When ZnTe (F-43m) with Na replacing 1.56% of the Zn atoms (2.8×10²⁰ cm⁻³) (periodic impurity array (q = 0), undoped r2SCAN+rVV10 latt. params., w/o SOC) is calculated with r²SCAN (remark: the same calculation in HSE06 missed its lab check), the calculated change in the band gap on doping (between the host-like band edges) is -0.016 eV.
When cubic SrTiO3 (Pm-3m) with La on 6.25% of the Sr sites (1.0×10²¹ cm⁻³) (periodic array of neutral dopants, at the undoped r2SCAN lattice, no spin-orbit coupling) is calculated with r²SCAN (remark: the same calculation in HSE06 missed its lab check; forms that distort the whole host were lower), the calculated change in the band gap on doping (between the host-like band edges) is 0.116 eV.
We ran r²SCAN on GaAs (F-43m) with Sb on 1.56% of the As sites (3.4×10²⁰ cm⁻³) (periodic array of neutral dopants, at the undoped r2SCAN lattice, no spin-orbit coupling) (remark: the same calculation in HSE06 missed its lab check) and found that its calculated change in the band gap on doping (between the host-like band edges) is -0.004 eV.
When cubic SrTiO3 (Pm-3m) containing 6.2×10²⁰ cm⁻³ substitutional Ce on Ti sites (3.7% site fraction) (periodic dopants in the neutral charge state, lattice vectors of the r2SCAN-relaxed undoped host, spin-orbit effects omitted) is calculated with r²SCAN (remark: the same calculation in HSE06 missed its lab check; forms that distort the whole host were lower), the calculated change in the band gap on doping (between the host-like band edges) is 0.052 eV.